Simulation summary

Within HSE06, CaV<sub>3</sub>O<sub>5</sub> in Cmcm, No. 63 is found to have a theoretical band gap of 0.71 eV.
Within HSE06, Rb2Cu2SnTe4 in Ibam is found to have a theoretical band gap of 1.21 eV.
Within HSE06, chalcopyrite copper aluminum ditelluride is found to have a theoretical band gap of 2.20 eV. In experiments on it, the band gap is 2.06 eV (approximate).
KZnAs in P6<sub>3</sub>/mmc, No. 194 was studied in an optimally tuned hybrid with spin-orbit coupling, where its theoretical band gap equals 1.40 eV.
Within PBE0, PbMgF4 in Cmc21 is found to have a theoretical band gap of 7.03 eV.
Zn5In2Te8 in C2 was studied in HSE06, where its theoretical band gap equals 1.72 eV.
BeCdGe2As4 in I-42m (start: HSE06) was studied in GW (G₀W₀@HSE06), where its theoretical band gap equals 0.36 eV.
Within r2SCANh, Dy<sub>2</sub>Mo<sub>3</sub>O<sub>12</sub> in P-42<sub>1</sub>m, No. 113 (remark: 4f levels left out) is found to have a theoretical band gap of 4.87 eV.